amorphous InGaZnO4 cooled from the melt at 270 K/ps, O atom (bonded to 2 In and 2 Zn; to 2 In and 1 Zn without the defect; 2.80 Å from the defect) at interstitial H (charge -1; as a hydroxyl; nearest metals Zn at 2.6 Å, In at 2.6 Å, In at 2.7 Å, Ga at 3.0 Å and In at 3.4 Å); LAK on r²SCAN geometries (remark: such values missed their lab check; a learned potential made the glass; metals trap two of the electrons, and in HSE06 such forms are almost never as stable as charge +1); quadrupole coupling C_Q of ¹⁷O 3.99 MHz
amorphous form of Ga2O3, O atom (bonded to 3 Ga; 2.60 Å from the defect) at an O vacancy (charge +2; the missing O was bonded to 3 Ga; nearest metals Ga at 1.8 Å, Ga at 2.2 Å, Ga at 2.4 Å, Ga at 2.4 Å and Ga at 3.2 Å); r²SCAN (remark: such values missed their lab check; a learned potential made the glass; includes a lasting rearrangement of the glass); quadrupole coupling C_Q of ¹⁷O 5.89 MHz; field-gradient asymmetry η 0.52
amorphous phase of In-Ga-Zn-O with 5:1:6 cation stoichiometry, O atom (bonded to 3 In and 1 Zn at 1.99 to 2.20 Å), defect-free, quenched sample 3; r²SCAN (remark: such values missed their lab check; a learned potential made the glass; the sign means little, as η is near 1); quadrupole coupling C_Q of ¹⁷O 1.74 MHz; field-gradient asymmetry η 0.95
amorphous In-Zn-O with In:Zn = 1:1, O atom (bonded to 4 In; 3.62 Å from the defect) at an O vacancy (charge 0; the missing O was bonded to 3 In and 1 Zn; nearest metals Zn at 1.8 Å, In at 2.0 Å, In at 2.5 Å, In at 2.7 Å and Zn at 2.8 Å); LAK on r²SCAN geometries (remark: such values missed their lab check; a learned potential made the glass; the sign means little, as η is near 1); quadrupole coupling C_Q of ¹⁷O -1.38 MHz
amorphous In-Ga-Zn oxide (In:Ga:Zn = 5:1:3), O atom (neighbours Zn at 2.01 Å (which has 4 O), In at 2.13 Å (5 O), In at 2.15 Å (5 O), Zn at 2.16 Å (4 O); 2.31 Å from the defect) at an O vacancy (charge +2; the missing O was bonded to 2 In, 1 Ga and 1 Zn; nearest metals In at 2.3 Å, In at 2.3 Å, Zn at 2.5 Å, Ga at 2.9 Å and In at 3.3 Å); r²SCAN (remark: such values missed their lab check; a learned potential made the glass; the structure isn't a minimum in HSE06; includes a lasting rearrangement of the glass; the sign means little, as η is near 1); quadrupole coupling C_Q of ¹⁷O -1.88 MHz; field-gradient asymmetry η 0.93
amorphous phase of In-Ga-Zn-O with 1:4:1 cation stoichiometry, O atom (bonded to 3 Ga; 3.96 Å from the defect) at an O vacancy (charge 0; the missing O was bonded to 1 In and 2 Ga; nearest metals Ga at 1.3 Å, Ga at 1.7 Å, In at 2.5 Å, Ga at 3.1 Å and Ga at 3.4 Å); r²SCAN (remark: such values missed their lab check; a learned potential made the glass); quadrupole coupling C_Q of ¹⁷O 4.98 MHz; field-gradient asymmetry η 0.58
amorphous In-Ga-Zn oxide (In:Ga:Zn = 1:2:1), O atom (bonded to 1 In, 1 Ga and 1 Zn; 3.70 Å from the defect) at an O vacancy (charge 0; the missing O was bonded to 3 In; nearest metals In at 1.8 Å, In at 2.0 Å, In at 2.6 Å, Ga at 3.4 Å and Ga at 4.0 Å); HSE06 on r²SCAN geometries (remark: such values missed their lab check; a learned potential made the glass; includes a lasting rearrangement of the glass); quadrupole coupling C_Q of ¹⁷O 5.07 MHz
amorphous phase of In-Ga-Zn-O with 1:3:2 cation stoichiometry, O atom (bonded to 1 In, 1 Ga and 2 Zn; 2.74 Å from the defect) at interstitial H (charge -1; as a hydroxyl; nearest metals Ga at 2.4 Å, Ga at 2.4 Å, In at 2.6 Å, In at 2.6 Å and Ga at 3.0 Å); r²SCAN (remark: such values missed their lab check; a learned potential made the glass; it may ionize in a larger cell; metals trap two of the electrons, and in HSE06 such forms are almost never as stable as charge +1); quadrupole coupling C_Q of ¹⁷O -3.13 MHz; field-gradient asymmetry η 0.59